Calculated properties

Ca₃PdSi₃ [C2/m, no. 12], spin-orbit: if heavy
functional: r2SCAN with the coupling to phonons
electronic heat capacity coefficient calculated with r2SCAN, after any correction for spin-orbit interaction: 6.81 mJ/(mol K²)

α-Mg₂SiO₄
functional: hybrid DFT (HSE06)
300 K lattice thermal conductivity (LTC) along a from the Peierls–Boltzmann equation using HSE06: 5.60 W/mK
κ_L along b at 300 K (BTE, HSE06): 10.66 W/mK
lattice part of the thermal conductivity parallel to c at 300 K (Boltzmann transport theory, HSE06 hybrid DFT): 12.17 W/mK
thermal-conductivity-weighted median phonon mean free path at 300 K from HSE06 BTE calculations: 25.2 nm
HSE06-BTE average κ_lat at 300 K with no isotope scattering: 9.66 W/mK
four-phonon scattering fraction for heat-carrying phonons at 300 K (BTE, HSE06): 4.6 %
observed: thermal conductivity 3.3 W/(m K) (forsterite, ceramic)

MnPtAl [P63/mmc], (0001) surface
functional: DFT (r2SCAN)
surface energy σ: 1.4 J/m²

Sc₂SiSe [Cmcm, no. 63]
functional: r2SCAN+rVV10
formation energy per atom: -1.4 eV per atom

filled Re3B-type V₃PN, element: V
functional: r2SCAN, harmonic
square root of the one-axis MSD of vanadium atoms at 298 K calculated with the r²SCAN functional: 0.066 angstrom

BeCdSn2P4 [I-4]
functional: hybrid DFT (HSE06)
computed band gap E_g: 1.6 eV

Na₂Ca₂TeO₆ [C2/m, no. 12]
functional: DFT (r2SCAN)
cell volume per atom: 14 Å3/atom

Sc₄SnS₂ [Cmcm, no. 63]
functional: DFT (r2SCAN)
magnetization M: 0.0 μB/atom

Hg5Te4S [R3m]
functional: HSE06+D3
theoretical density: 8.10 g/cm^3
E_hull (compound itself excluded from the hull): 29 meV/atom

Li₂CdO₂ [P-3m1, no. 164]
functional: perturbation theory (r2SCAN)
ε_inf specified in the AMSET settings: 3.8

Ni₂V₂O₇ [P2₁/c, no. 14]
functional: r2SCAN+U
G: 58 GPa
E: 150 GPa

MgBe₂Te₃ [Cmc2₁, no. 36]
functional: DFT (r2SCAN)
electronic dielectric permittivity ε_el (r2SCAN meta-GGA): 6.25

Ba₃FeNb₂O₉ [C2/m, no. 12]
functional: r2SCAN+U
G: 71.6 GPa
E: 184 GPa

HoNi3Be2 [P6/mmm]
functional: Meep, on r2SCAN
wire-grid polarizer extinction ratio at 248 nm: 20.4 dB
wire-grid transmission for the passed polarisation at 248 nm: 45 %

Ti₃PbO [Cmcm, no. 63]
functional: DFT (r2SCAN)
magnetization M: 0.0 μB/atom

Ta₂W₃Re₂ [I4/mmm, no. 139], spin-orbit: if heavy
functional: Eliashberg theory (on r2SCAN's linear response, with PBEsol's spin-orbit correction)
r2SCAN superconducting coherence length in the clean limit, including any spin-orbit correction: 396 nm
superconducting gap variation across the Fermi surface (r2SCAN, SOC-corrected where applicable): 136 %
λ_ep⟨(ħω)²⟩ in r²SCAN, including any correction for spin–orbit coupling: 162 meV²

SrCrTeO₆ [P312, no. 149]
functional: hybrid DFT (HSE06)
computed band gap E_g: 2.9 eV

PrPd2Sn4 [Cmcm], (100) surface
functional: r2SCAN+rVV10
vacuum work function: 4.6 eV

BiIrS [P213]
functional: DFT (r2SCAN)
formation energy per atom: -0.3 eV per atom

Y₄Ni₂InB₆ [R-3m, no. 166]
functional: DFT (r2SCAN)
G: 72 GPa
E: 178 GPa

SrZnO₂ [Pnma, no. 62]
functional: DFT (r2SCAN)
κ_L along the highest-κ direction at 300 K (r2SCAN, BTE): 6.47 W/mK

BaLaCuO2(BO3) [P4bm]
functional: r2SCAN, Reuss's bound at 300 K
r2SCAN Reuss-averaged bulk modulus at 300 K: 105.3 GPa

Sr₆MgSn(BO₃)₆ [R-3, no. 148]
functional: hybrid DFT (HSE06)
computed smallest direct gap: 6.13 eV
computed E_gap with SO coupling: 6.04 eV

HoTaC₂ [R-3m, no. 166]
functional: DFT (PBEsol)
G: 167 GPa
E: 403 GPa

CuGeO₃ [P2₁/c, no. 14]
functional: r2SCAN+U
Λ_50 (r2SCAN+U phonon BTE, 300 K): 50.3 nm
relative weight of four-phonon processes in the scattering of heat-conducting phonons at 300 K (r2SCAN+U Boltzmann transport): 6.0 %

LaTh₃Sb₄ [Cmmm, no. 65]
functional: phonons alone in r2SCAN, at 300 K
r2SCAN electron mean free path at 300 K: 7.7 nm

hexagonal GdInO₃
functional: r2SCAN with independent particles and HSE06's gap, at 589 nm
birefringence at 589 nm (if below the direct band gap): 0.010
real part of the refractive index at 589 nm (provided the direct gap exceeds the photon energy): 2.02

Mg₈V₅O₁₆ [C2/m, no. 12]
functional: hybrid DFT (HSE06)
computed smallest direct gap: 1.08 eV

In₂Te₂S [Imm2, no. 44]
functional: strained cells' levels (r2SCAN, without spin-orbit coupling)
electron DP constant: 2.5 eV

hexagonal Mn₃Ge
functional: r2SCAN+DMFT at 600 K with a fixed double counting
relative change in ρ at one-tenth of the assumed scattering rate: 1 %
paramagnetic PF (DMFT, 600 K): 0.1 μW/(cm K²)
paramagnetic DMFT electronic thermal conductivity at 600 K: 8.3 W/mK

RePd [P4/mmm, no. 123]
functional: DFT (r2SCAN)
formation energy per atom: 0.3 eV per atom

Nd₂Rh₃Al₉ [Cmcm, no. 63]
functional: r2SCAN, with independent particles
film k at 365 nm: 2.81
film n at 365 nm: 2.96